Calculated properties

At the LAK with a full core hole on r2SCAN geometries level, the mean spectrum of 56 random O atoms in amorphous Ga-Zn oxide (Ga:Zn = 1:2) (defect-free, 1 eV broadening, energy scale calibrated to ZnO's measured peak) (remark: such values missed their lab check; a learned potential made the glass) shows an onset of the O K-edge absorption (where the cross-section reaches 0.25 Mb) of 532.29 eV, a centroid of the O K-edge absorption (over 528 to 548 eV) of 538.61 eV and a peak energy of the O K-edge absorption (the only peak) of 534.7 eV.

At the LAK with a full core hole on r2SCAN geometries level, an O atom (neighbours Ga at 1.83 Å (which has 4 O), Ga at 1.84 Å (4 O), Zn at 1.95 Å (4 O), Zn at 2.33 Å (5 O)) in Ga-Zn-O in the amorphous phase (Ga:Zn at. ratio 1:1) (quenched structure 6, no defects, broadening of 1 eV, energy axis shifted so the ZnO peak matches experiment) (remark: such values missed their lab check; a learned potential made the glass) shows an onset of the O K-edge absorption (where the cross-section reaches 0.25 Mb) of 532.96 eV, a centroid of the O K-edge absorption (over 528 to 548 eV) of 539.03 eV, a peak energy of the O K-edge absorption (1st of 3 peaks) of 534.6 eV, a peak energy of the O K-edge absorption (2nd of 3 peaks) of 537.5 eV and a peak energy of the O K-edge absorption (3rd of 3 peaks) of 542.4 eV.

According to r2SCAN with half a core hole, the O atom (of those within 4 Å) whose 1s level changes most at an O vacancy (charge 0) in In-Ga-O in the amorphous phase (In:Ga at. ratio 1:1) (remark: such values missed their lab check; a learned potential made the glass; some sites may ionize in a larger cell; some sites aren't minima in HSE06; some sites include a lasting rearrangement of the glass) has an onset of the O K-edge absorption (where the cross-section reaches 0.25 Mb, with 1 eV broadening, calibrated to ZnO's measured peak, mean over the 3 sites where it's bonded to 2 In and 2 Ga) of 531.32 eV, an onset of the O K-edge absorption (where the cross-section reaches 0.25 Mb, with 1 eV broadening, calibrated to ZnO's measured peak, mean over the 3 sites where it's bonded to 3 In) of 531.20 eV, an onset of the O K-edge absorption (where the cross-section reaches 0.25 Mb, with 1 eV broadening, calibrated to ZnO's measured peak, mean over the 3 sites where it's bonded to 3 In and 1 Ga) of 531.39 eV, an onset of the O K-edge absorption (where the cross-section reaches 0.25 Mb, with 1 eV broadening, calibrated to ZnO's measured peak, mean over the 5 sites where it's bonded to 1 In and 2 Ga) of 532.07 eV, a centroid of the O K-edge absorption (over 528 to 548 eV, with 1 eV broadening, calibrated to ZnO's measured peak, mean over 32 sites) of 538.71 eV and a centroid of the O K-edge absorption (over 528 to 548 eV, with 1 eV broadening, calibrated to ZnO's measured peak, lowest of 32 sites) of 538.01 eV.

At the r2SCAN with half a core hole level, an O atom (neighbours Ga at 1.75 Å (which has 3 O), Zn at 1.98 Å (5 O), Zn at 2.01 Å (4 O); 3.06 Å from the defect) at an O vacancy (charge +2; the missing O was bonded to 2 Ga and 1 Zn; nearest metals Ga at 2.3 Å, Ga at 2.8 Å, Zn at 3.4 Å and In at 4.0 Å) in amorphous InGaZnO4 of low density (5.24 g/cm³) (1 eV broadening, energy scale calibrated to ZnO's measured peak) (remark: such values missed their lab check; a learned potential made the glass) shows an onset of the O K-edge absorption (where the cross-section reaches 0.25 Mb) of 530.55 eV, a centroid of the O K-edge absorption (over 528 to 548 eV) of 538.70 eV, a peak energy of the O K-edge absorption (1st of 4 peaks) of 531.4 eV, a peak energy of the O K-edge absorption (2nd of 4 peaks) of 534.6 eV, a peak energy of the O K-edge absorption (3rd of 4 peaks) of 536.3 eV and a peak energy of the O K-edge absorption (4th of 4 peaks) of 539.9 eV.